Crystal, Case, Functional, Remark, Ground-state IAO charge of C [e]
SiO2/4H-SiC(11-20), C atom (bonded to 3 C at 1.51 to 1.53 Å; 0.5 Å from the defect's centre; 3.4 Å into the 4H-SiC from the interface) at a Si vacancy (charge +2; 3.8 Å into the 4H-SiC from the interface) in a stack, HSE06, one small model of the interface; atoms move off their sites, 0.17